## Ir(111), with a quarter layer of O in fcc hollows (2×2), surface Ir atom (bonded to 9 Ir, and to C of the adsorbate; 1.0 Å below the adsorbate-free surface's top heavy atom) beside intact adsorbed dicobalt hexacarbonyl tert-butylacetylene, coverage 0.98 per nm²
r2SCAN on r2SCAN+rVV10 geometries results
remark: at best metastable, as a reacted form is lower
net Bader charge of the iridium atom in the ground state: 0.10 e
q_Bader(Ir) with the core hole (hole charge included): -0.07 e